{"compound": "α-cristobalite SiO2(101) slab bearing 4.9 single silanols (≡Si-OH) per square nanometer of surface", "system": "band of the antisymmetric Si-O stretch of O bonded to Mg and two Si (one mode per cell) at the reacting site after the step Mg-O-H* + HfCl4 → Mg-O-HfCl3* + HCl (earlier: MgCp2 binds at O-H and loses Cp as CpH, then H2O replaces the grafted group's Cp with OH, releasing CpH), in-plane cell area of 1.6 nm²", "method": "r²SCAN+rVV10", "remark": "not checked against measurements; the product may have lower forms", "IR intensity per cell with the field normal to the surface [km/mol]": 32}